Computed values

Crystal & Space group & Case & Method & Magnetic moment per atom [μB per atom] \\
\hline
orthorhombic MoMn & #65 & +0.5% uniaxial strain along [100] & PBEsol & 0.7 \\